First-principles data

triclinic Al₃Na₇O₈ in P1̄, conduction electrons by HSE06+SOC => max. power factor/τ (T = 300 K) 2.7 ×10¹⁰ W/(m K² s), max. power factor/τ (T = 600 K) 7.7 ×10¹⁰ W/(m K² s), max. power factor/τ (T = 900 K) 14 ×10¹⁰ W/(m K² s)
rhombohedral LaRhB₂O₆ in R3̄ by r2SCAN meta-GGA => ε(0) 13.1
tetragonal Bi₄Ba₁₀O₃ in I4/mmm by r²SCAN+rVV10 => mean vibrational wavenumber of the Ba sublattice 76 cm-1, mean vibrational wavenumber of the Bi sublattice 61 cm-1, mean vibrational wavenumber of the O sublattice 233 cm-1
monoclinic WLaBO₆ in P2₁ by r2SCAN meta-GGA (remark: signs depend on the cell's orientation) => d34 0.2 pC/N, d36 0.0 pC/N
triclinic CdBaAs₂O₇ in P1̄ by r2SCAN meta-GGA => mean vibrational wavenumber of the Ba sublattice 96 cm-1, mean vibrational wavenumber of the Cd sublattice 118 cm-1, mean vibrational wavenumber of the As sublattice 322 cm-1, mean vibrational wavenumber of the O sublattice 445 cm-1
triclinic Ag₆CaF₁₂ in P1 by r2SCAN meta-GGA => mean vibrational wavenumber of the Ag sublattice 119 cm-1, mean vibrational wavenumber of the Ca sublattice 235 cm-1, mean vibrational wavenumber of the F sublattice 229 cm-1
cubic GaSi₂₃ in Pm3̄n, at 300 K by r2SCAN meta-GGA => median mean free path (MFP) of heat-conducting phonons 43 nm, median vg (heat carriers) 4.0 km s⁻¹, median lifetime of the phonons responsible for heat conduction 9.5 ps
monoclinic Pb₂O₂HI in C2/m, conduction electrons by r²SCAN+SOC => maximum power factor per unit relaxation time (PF/τ) for Seebeck magnitudes ≥ 100 μV/K at room temperature 5.3 ×10¹⁰ W/(m K² s)
MgBe2S3 in Cc by r2SCAN meta-GGA => root-mean-square displacement of Mg along one axis at 0 K 0.057 angstrom, root-mean-square displacement of Be along one axis at 0 K 0.068 angstrom, root-mean-square displacement of S along one axis at 0 K 0.049 angstrom
orthorhombic InScTe₃ in Cmc2₁ by r²SCAN+rVV10 => cv at 298 K 0.222 kJ/(kg K)
rhombohedral Rh₂(SO₄)₃ (rhodium(III) sulfate) in R3̄, conduction electrons by HSE06+SOC (remark: The electrons are so heavy that they may hop rather than move in bands, which the calculation assumes) => absolute Seebeck coefficient S(T = 300 K) at doping level N = 1e+18 cm⁻³ -745 μV/K, absolute Seebeck coefficient S(T = 300 K) at doping level N = 1e+19 cm⁻³ -546 μV/K, absolute Seebeck coefficient S(T = 300 K) at doping level N = 1e+20 cm⁻³ -347 μV/K, absolute Seebeck coefficient S(T = 300 K) at doping level N = 1e+21 cm⁻³ -146 μV/K
monoclinic Al₂O₃ (aluminum oxide) in C2/m, conduction electrons by r²SCAN+SOC => max. power factor/τ (T = 300 K) 2.7 ×10¹⁰ W/(m K² s), max. power factor/τ (T = 600 K) 7.6 ×10¹⁰ W/(m K² s), max. power factor/τ (T = 900 K) 14 ×10¹⁰ W/(m K² s)